Simulation summary

With PBEsol at r²SCAN's lattice, we obtain for a Mg_Ga-Fe_Ga pair in alpha-GaN (Cs-symmetric defect, net charge 0) a ⟨d(Mg–N)⟩ over 3 N neighbors of the defect Mg of 2.035 angstrom.